Computed values

Formula & Space group & Method & Mean longitudinal polar phonon [meV] \\
\hline
copper cadmium oxide (Cu2CdO4) & I41/a & r2SCAN meta-GGA & 36 \\
AlBa3S4Br & Pnma & r²SCAN+rVV10 and r²SCAN & 26 \\
molybdenite (MoS2) & P63/mmc & r²SCAN+rVV10 and r²SCAN & 50 \\
magnesium indium nitride (MgIn2N2) & R-3m & r2SCAN meta-GGA & 64 \\
Ga2Te3 & Cc & r²SCAN+rVV10 and r²SCAN & 19 \\
barium zinc molybdenum nitride (Ba2ZnMoN4) & Pmmn & r2SCAN meta-GGA & 49 \\
AuAlS2 & R-3m & r2SCAN meta-GGA & 51 \\
gallium sulfide (Ga2S3) & Imm2 & r2SCAN meta-GGA & 36 \\
MgMoN2 & P63/mmc & r2SCAN meta-GGA & 67 \\
molybdenum selenide (MoSe2) & P-6m2 & r²SCAN+rVV10 and r²SCAN & 37 \\
cadmium beryllium oxide (CdBeO2) & Pna21 & r2SCAN meta-GGA & 71 \\
SnSbBS4 & P21 & r²SCAN+rVV10 and r²SCAN & 20 \\
CuCa2NSe & P4/mmm & r2SCAN meta-GGA & 38 \\
Sn3PO4F3 & R3 & r2SCAN meta-GGA & 39 \\
wurtzite AlP & - & r2SCAN meta-GGA & 62 \\
NbBa3As3O & Pnma & r²SCAN+rVV10 and r²SCAN & 21 \\
Tb3Si2S8I & C2/c & r2SCAN meta-GGA & 25 \\
Zn2SiSe4 & I-42m & r2SCAN meta-GGA & 29 \\
Zn2AuGaTe4 & I-42m & r²SCAN+rVV10 and r²SCAN & 22 \\
lanthanum zinc aluminum oxide (LaZnAl11O19) & P63mc & r2SCAN meta-GGA & 76 \\
La2SrS2F4 & I4/mmm & r2SCAN meta-GGA & 43 \\
beta-SrCN2 & - & r2SCAN meta-GGA & 48 \\
CuAu-ordered AlCuSe2 & - & r²SCAN+rVV10 and r²SCAN & 38 \\
lanthanum tungsten nitride (La2WN4) & Fddd & r2SCAN meta-GGA & 51 \\